Calculated properties

## KCuZrTe3 (Cmcm)
HSE06+D3 results
atomic volume: 26.9 Å³/atom

## Cu5Te2Br (P212121)
a learned potential, at 300 K with vibrations, on a structure that the potential relaxed and DFT didn't results
volume at 300 K from a machine-learned potential including vibrational effects: 19.28 Å³/atom

## YPt2Al2 (P4/nmm)
r²SCAN results
crystallographic density Dx: 9.74 g/cm^3
cohesive energy of the solid: 5.74 eV/atom
DOS at the Fermi level: 0.574 per eV per atom

## Sr3PbSe2S2 (I4/mmm)
a calculation of effective masses (r2SCAN on HSE06's structure, without spin-orbit coupling) results
remark: or more
hole effective mass in the heaviest direction: 50 m0

## LaYbInH2 (I4mm)
r²SCAN results
crystallographic density Dx: 7.24 g/cm^3
energy relative to competing phases: 1 meV atom⁻¹
cohesive energy of the solid: 3.30 eV/atom
DOS at the Fermi level: 0.67 per eV per atom

## CaH4As2O8 (P-1)
r²SCAN results
net magnetic moment μ: 0.00 Bohr magnetons per atom

## fergusonite YNbO4 (C2/c), gap: G0W0
the Bethe-Salpeter equation (on r2SCAN's bands) results
BSE-calculated electron–hole binding energy of the lowest-lying spin-singlet exciton: 1.079 eV
energy separation from S1 to the first bright excitonic state: 415 meV
energy of the first non-dark singlet exciton relative to the lowest singlet: 16 meV
total oscillator strength per unit volume of the lowest-energy bright exciton: 0.43 per nm³
f_osc (first bright exciton, optimal polarization): 1.3 per nm³
exciton singlet–triplet splitting: 179.8 meV

## NiSiAs (Pbca)
r²SCAN results
crystallographic density Dx: 6.12 g/cm^3
cohesive energy of the solid: 4.30 eV/atom
DOS at the Fermi level: 0.107 per eV per atom

## PbLa2S4 (I-42d)
r2SCAN+rVV10 results
theoretical band gap Eg: 2.42 eV

## Tl2P2S6 (Immm)
r2SCAN+rVV10 results
crystallographic density Dx: 4.54 g/cm^3
cohesive energy of the solid: 3.44 eV/atom

## KBeSb (P-6m2)
r²SCAN results
theoretical derivative of the energy gap with respect to ln V: 0.80 eV
band gap pressure coefficient: -26.2 meV per GPa
theoretical volume deformation potential of the minimum direct band gap: -3.07 eV

## Sc3Ir3SnP2 (P-6m2)
r²SCAN results
crystallographic density Dx: 9.92 g/cm^3
energy relative to competing phases: 265 meV atom⁻¹
cohesive energy of the solid: 5.73 eV/atom
DOS at the Fermi level: 0.45 per eV per atom

## InTeCl (Pnnm)
G0W0 from r2SCAN (with r2SCAN's spin-orbit coupling added) results
theoretical direct bandgap Eg,dir (G0W0 with SOC): 2.76 eV
theoretical Eg,dir − Eg (G0W0+SOC): 0.00 eV

## LiMgSb (P63mc)
r2SCAN+rVV10 with independent particles and r2SCAN+rVV10's gap results
electronic contribution to the relative permittivity at the independent-particle level: 9.24
difference in optical absorption threshold between polarizations: 0.30 eV

## ZnP5S3 (P-1)
r2SCAN+rVV10 with independent particles and HSE06's gap, where absorption reaches 1 per μm results
remark: by direct transitions alone, 0.06 eV above the indirect gap
E(α = 1 μm⁻¹): 1.70 eV

## KAu2Cd3Sb (P4/nmm)
r2SCAN+rVV10 results
atomic volume: 23.8 Å³/atom

## SrPd2Ag3 (P6/mmm), compare: mixture
BEEF-vdW results
formation energy calculated with the BEEF-vdW functional: -0.345 eV/atom
formation energy uncertainty from the BEEF-vdW ensemble: 0.088 eV/atom
spread of ΔE = E − E(competing-phase mixture): 27 meV atom⁻¹
fraction of the ensemble in which it is lower in energy than the mixture of competing phases: 61 %

## TeI (P-3m1)
vdW-DF-cx results
E_f: -0.05 eV/atom
experiment: TeI (α, P-1): formation enthalpy -7.95 kJ/mol (298.15 K, vapour pressure)

## RhPt (P4/mmm)
r²SCAN results
net magnetic moment μ: 0.00 Bohr magnetons per atom

## AgMoAsO6 (P3)
r²SCAN results
atomic volume: 12.4 Å³/atom

## Mo2TcAlSi5 (I4mm)
LDA results
inverse absorption coefficient α⁻¹ at 30.4 nm from time-dependent density functional theory: 20.2 nm
inverse absorption coefficient α⁻¹ at 58.4 nm from time-dependent density functional theory: 16.3 nm
R(30.4 nm) from TDDFT: 0.45 %
R(58.4 nm) from TDDFT: 33.7 %

## GeP2 (Pmc21)
r2SCAN+rVV10 results
CBM effective mass: 0.38 m0

## double perovskite Cs2NaScF6
r²SCAN results
net magnetic moment μ: 0.00 Bohr magnetons per atom

## BaRh2H7 (Cmmm)
linear response in r2SCAN results
electron-phonon coupling constant: 0.41

## HfGe2Te5 (Cmcm)
r2SCAN+rVV10, averaged at 300 K results
average effective mass of holes: 0.24 m0

## RbMgBr3 (P63/mmc)
r2SCAN+rVV10 results
atomic volume: 30.4 Å³/atom

## La2O2(CN2) (P-3m1)
DD-r2SCANH with spin-orbit coupling results
theoretical band gap Eg: 5.89 eV

## PtPb4 (P4/nbm)
r²SCAN results
net magnetic moment μ: 0.00 Bohr magnetons per atom

## GaGeS (R-3m)
r2SCAN+D4, averaged at 300 K results
average effective mass of holes: 0.40 m0

## Li2PdGe (F-43m)
r²SCAN results
net magnetic moment μ: 0.00 Bohr magnetons per atom

## SrAg4As2 (R-3m)
r²SCAN results
net magnetic moment μ: 0.00 Bohr magnetons per atom

## alpha-BeCl2
r²SCAN results
net magnetic moment μ: 0.00 Bohr magnetons per atom